Calculated properties

HSE06 gives SrBe2P2 (I4/mmm) a calculated energy band gap of 1.3 eV.
PBEsol gives LaPt2Cu (Cmmm) a calculated energy band gap of 0.0 eV.
PBEsol+D3(BJ) gives Li2TeIBr5 (Cm) a volume of 26 Å³ per atom.
HISS gives 2H-niobium diselenide ([1-100], [0001] shear strain component = +3%) a calculated energy band gap of 0.0 eV. When unstrained NbSe2 (2H, P63/mmc) is measured, the band gap is 0 eV (a metal, no gap).
MS-PBEl predicts that YNiAuZn (R3m) has a DOS near E_F (about ±0.2 eV) of 0.560 states/eV per atom and an average electron speed at the Fermi level of 5.449 10⁵ m/s.
PBEsol gives SrHgSi (P63/mmc) a formation energy of -0.5 eV atom⁻¹.
PET-OMat-S (machine-learned potential) predicts that In4Sn (C2/m) (biaxial ε_∥ = +1.5%, (001) plane) has a strain-induced change in total energy of 1.425 meV per atom and an avg. in-plane stress (+ = tension) of 0.565 GPa.
HSE06 gives TiNb2AlC2 (P63/mmc) (remark: doubtful: it includes the strain energy of another functional's geometry) a formation energy of -0.8 eV atom⁻¹.
PBEsol predicts that NbMnGa (I4mm) has a volume of 14 Å³ per atom.
MACE-MPA-0 (machine-learned potential) predicts that AlLaPt (P4/nmm) has a polycrystalline shear modulus in the Voigt-Reuss-Hill approximation of 20.83 GPa, a VRH-averaged elastic modulus E of 57.64 GPa, a C11 of 130.5 GPa, a C12 of 43.44 GPa, a C13 of 72.03 GPa and a C33 of 108.2 GPa.
HSE06 predicts that Al2BSb3 (I-4m2) has a volume of 25 Å³ per atom.
r2SCAN+D4 predicts that Sr2AgAuBi2 (Cm) (remark: doubtful: it includes the strain energy of another functional's geometry) has a formation energy of -0.8 eV atom⁻¹.
HSE06 predicts that ordered Mg0.25Cd0.75S0.5Se0.5 (R3m) (biaxial ε_∥ = +1%, (0001) plane) has a calculated minimum vertical band gap of 1.298 eV, a strain-induced change in total energy of 1.708 meV per atom and an avg. in-plane stress (+ = tension) of 1.290 GPa.
PBEsol gives Pb3Sn2Se4Te (R3m) a lowest zone-centre optic mode frequency (negative when imaginary) of 28.92 cm⁻¹.
RS-DDH gives LiHfNO (Pmmn) a calculated minimum vertical band gap of 3.374 eV.
PBEsol gives ordered Mg0.5Cd0.5S0.75Te0.25 (Cmmm) a DOS near E_F (about ±0.2 eV) of 0.097 states/eV per atom, a polycrystalline shear modulus in the Voigt-Reuss-Hill approximation of 36.79 GPa, a VRH-averaged elastic modulus E of 94.35 GPa, a Poisson's ratio (Voigt–Reuss–Hill average) of 0.282, a longitudinal sound speed in the polycrystalline material of 4.935 km s⁻¹ and a shear sound speed (polycrystalline) of 2.717 km s⁻¹.
PBEsol predicts that MgAs4O8 (P-1) has an incompressibility of 29 GPa.
HSE06 gives tantalum(V) oxide (Ta2O5) (Cmmm) (biaxial ε_∥ = +1%, (001) plane) a calculated energy band gap of 3.6 eV. As measured, unstrained Ta2O5 (phase not stated) has a band gap of 3.9 eV.
LDA predicts that Ag2Al2Se3Te (C2) (-3% biaxial strain in the (001) plane, other dimensions held) has a calculated energy band gap of 1.4 eV.
PBEsol gives ordered VW0.5Mo0.5Si2 (Pmm2) a formation energy of -0.3 eV atom⁻¹.
OFR2 predicts that Heusler VNi2Al has a formation energy of -0.4 eV atom⁻¹.
HSE06 predicts that NiPdAg2O4 (P2/m) has a volume of 13 Å³ per atom.
PBEsol predicts that V3SnN (Pm-3m) (remark: without LO-TO splitting) has a highest Γ-point phonon frequency of 635 cm⁻¹.
PET-OMAD-S (machine-learned potential) predicts that TaWN (P4/nmm) has an incompressibility of 321 GPa.